Task: estimate the vdW-DF-cx result for Zn6Se2STe3 (space group P31m) (remark: doubtful: it includes the strain energy of another functional's geometry).
Answer: mixing enthalpy with respect to P3m1 Zn<sub>2</sub>SeTe and P3m1 Zn<sub>2</sub>STe -1.556 meV per atom